Task: estimate the DFT (r2SCAN) result for the 15 O atoms (those within 4 Å of the defect) at an O vacancy with one H 2.1 Å away (charge -1; as H on metal; the missing O was bonded to 2 In and 1 Ga; the metals nearest to the vacant site are Ga at 1.6 Å, In at 2.0 Å, In at 2.2 Å, In at 3.7 Å and Ga at 3.7 Å) in amorphous indium gallium oxide with an atomic In:Ga ratio of 1:1 (remark: not checked against measurements; a learned potential made the glass; it may ionize in a larger cell; metals trap two of the electrons, and in HSE06 such forms are almost never as stable as charge +1; without the cell's charged background, about 0.2 eV higher per unit of positive charge).
Answer: average initial-state O 1s core-level binding energy shift relative to the same atoms in the defect-free structure -0.12 eV

Q: What does DFT (r2SCAN) give for the 12 O atoms (those within 4 Å of the defect) at an O vacancy (charge +2; the missing O was bonded to 3 Ga; nearest metals Ga at 1.7 Å, Ga at 1.9 Å, Ga at 2.5 Å, Ga at 3.3 Å and Zn at 3.3 Å) in amorphous gallium zinc oxide with an atomic Ga:Zn ratio of 2:1 (remark: not checked against measurements; a learned potential made the glass; includes a lasting rearrangement of the glass; without the cell's charged background, about 0.2 eV higher per unit of positive charge)?
A: The average initial-state O 1s core-level binding energy shift relative to the same atoms in the defect-free structure is 0.30 eV.

Task: estimate the DFT (r2SCAN) result for the 12 non-hydroxyl O atoms (those within 4 Å of the defect) at interstitial H (charge -1; as a hydroxyl; nearest metals In at 2.5 Å, In at 2.6 Å, In at 2.7 Å, In at 2.8 Å and In at 2.9 Å) in a-In2O3 (remark: not checked against measurements; a learned potential made the glass; it may ionize in a larger cell; metals trap two of the electrons, and in HSE06 such forms are almost never as stable as charge +1; includes a lasting rearrangement of the glass; without the cell's charged background, about 0.2 eV higher per unit of positive charge).
Answer: average initial-state O 1s core-level binding energy shift relative to the same atoms in the defect-free structure 0.10 eV

Task: estimate the DFT (r2SCAN) result for the 17 O atoms (those within 4 Å of the defect) at an O vacancy holding two H (charge 0; as two H on metals; the missing O was bonded to 3 In and 1 Ga; nearest metals Ga at 1.8 Å, In at 2.3 Å, In at 2.4 Å, In at 2.5 Å and In at 3.6 Å) in amorphous mixed oxide of indium, gallium and zinc in the atomic proportions 10:1:1 (remark: not checked against measurements; a learned potential made the glass; includes a lasting rearrangement of the glass).
Answer: average initial-state O 1s core-level binding energy shift relative to the same atoms in the defect-free structure -0.11 eV

Q: What does DFT (r2SCAN) give for the 12 O atoms (those within 4 Å of the defect) at interstitial H (charge -1; as H on metal; nearest metals In at 1.9 Å, In at 2.1 Å, Zn at 2.7 Å, Zn at 2.9 Å and In at 3.1 Å) in amorphous mixed oxide of indium, gallium and zinc in the atomic proportions 5:1:6 (remark: not checked against measurements; a learned potential made the glass; usually not the lowest form at this charge; without the cell's charged background, about 0.2 eV higher per unit of positive charge)?
A: The average initial-state O 1s core-level binding energy shift relative to the same atoms in the defect-free structure is -0.01 eV.

Task: estimate the DFT (r2SCAN) result for the 12 O atoms (those within 4 Å of the defect) at an O vacancy holding one H (charge -1; as H on metal; the missing O was bonded to 1 In, 1 Ga and 1 Zn; nearest metals Zn at 1.5 Å, In at 2.1 Å, Ga at 2.5 Å, Zn at 3.3 Å and Zn at 3.4 Å) in amorphous mixed oxide of indium, gallium and zinc in the atomic proportions 5:1:3 (remark: not checked against measurements; a learned potential made the glass; it may ionize in a larger cell; metals trap two of the electrons, and in HSE06 such forms are almost never as stable as charge +1; without the cell's charged background, about 0.2 eV higher per unit of positive charge).
Answer: average initial-state O 1s core-level binding energy shift relative to the same atoms in the defect-free structure -0.27 eV

Q: What does DFT (r2SCAN) give for the 14 O atoms (those within 4 Å of the defect) at an O vacancy (charge 0; the missing O was bonded to 1 In and 2 Ga; nearest metals In at 1.8 Å, Ga at 1.8 Å, Ga at 2.7 Å, Ga at 3.0 Å and In at 3.6 Å) in amorphous In-Ga oxide (In:Ga = 2:1) (remark: not checked against measurements; a learned potential made the glass; the structure isn't a minimum in HSE06; it may ionize in a larger cell)?
A: The average initial-state O 1s core-level binding energy shift relative to the same atoms in the defect-free structure is 0.01 eV.

Q: What does DFT (r2SCAN) give for the 22 O atoms (those within 4 Å of the defect) at an O vacancy with one H 3.9 Å away (charge -1; as H on metal; the missing O was bonded to 1 In, 2 Ga and 1 Zn; the metals nearest to the vacant site are Ga at 1.8 Å, In at 2.0 Å, In at 2.2 Å, Zn at 2.5 Å and In at 3.2 Å) in amorphous In-Ga-Zn oxide (In:Ga:Zn = 1:2:1) (remark: not checked against measurements; a learned potential made the glass; the structure isn't a minimum in HSE06; metals trap two of the electrons, and in HSE06 such forms are almost never as stable as charge +1; without the cell's charged background, about 0.2 eV higher per unit of positive charge)?
A: The average initial-state O 1s core-level binding energy shift relative to the same atoms in the defect-free structure is -0.16 eV.

Task: estimate the DFT (r2SCAN) result for the 12 non-hydroxyl O atoms (those within 4 Å of the defect) at interstitial H (charge -1; as a hydroxyl; nearest metals Zn at 2.4 Å, In at 2.6 Å, In at 2.7 Å, Zn at 2.8 Å and In at 2.9 Å) in amorphous In-Zn oxide (In:Zn = 2:1) (remark: not checked against measurements; a learned potential made the glass; it may ionize in a larger cell; metals trap two of the electrons, and in HSE06 such forms are almost never as stable as charge +1; includes a lasting rearrangement of the glass; without the cell's charged background, about 0.2 eV higher per unit of positive charge).
Answer: average initial-state O 1s core-level binding energy shift relative to the same atoms in the defect-free structure 0.22 eV

Task: estimate the DFT (r2SCAN) result for the 13 O atoms (those within 4 Å of the defect) at interstitial H (charge -1; as H on metal; nearest metals Ga at 1.6 Å, Ga at 2.9 Å, In at 3.0 Å, Zn at 3.5 Å and Ga at 3.5 Å) in amorphous mixed oxide of indium, gallium and zinc in the atomic proportions 3:2:1 (remark: not checked against measurements; a learned potential made the glass; usually not the lowest form at this charge; without the cell's charged background, about 0.2 eV higher per unit of positive charge).
Answer: average initial-state O 1s core-level binding energy shift relative to the same atoms in the defect-free structure -0.10 eV

Q: What does DFT (r2SCAN) give for the 11 O atoms (those within 4 Å of the defect) at an O vacancy (charge +2; the missing O was bonded to 4 Zn; nearest metals Zn at 2.0 Å, Zn at 2.2 Å, Zn at 2.6 Å, Zn at 2.9 Å and Zn at 3.3 Å) in amorphous gallium zinc oxide with an atomic Ga:Zn ratio of 1:5 (remark: not checked against measurements; a learned potential made the glass; without the cell's charged background, about 0.2 eV higher per unit of positive charge)?
A: The average initial-state O 1s core-level binding energy shift relative to the same atoms in the defect-free structure is 0.36 eV.

Q: What does DFT (r2SCAN) give for the 78 O atoms in amorphous indium zinc oxide with an atomic In:Zn ratio of 1:5 (sample 4, generated by quenching, no defect introduced) (remark: not checked against measurements; a learned potential made the glass)?
A: The site-averaged O 1s binding energy shift ΔE_B without final-state effects for the 14 atoms with a first coordination shell of 2 In and 2 Zn, relative to the overall O average is 0.11 eV, the site-averaged O 1s binding energy shift ΔE_B without final-state effects for the 3 atoms with a first coordination shell of 1 In and 2 Zn, relative to the overall O average is -0.27 eV, the site-averaged O 1s binding energy shift ΔE_B without final-state effects for the 25 atoms with a first coordination shell of 1 In and 3 Zn, relative to the overall O average is -0.03 eV and the initial-state contribution to the oxygen 1s binding-energy shift, averaged over the 31 atoms bonded to 4 Zn and referenced to the average of all oxygen atoms is 0.00 eV.